Within GGA-PBEsol, I substituting for Se in wurtzite MgSe (P63mc) (1 in 36) is found to have a calculated largest eigenvalue gap in the neighborhood of the Fermi level of 2.451 eV and a calculated E_gap (HOMO-LUMO) of 0.000 eV. In experiments on undoped MgSe (zinc blende, F-43m), the band gap is 4.05 eV (300 K).

Within r2SCAN+D3(BJ), tetragonal LaOBiS2 (P4/nmm, tetragonal) is found to have a volume of 22.7 A^3/atom.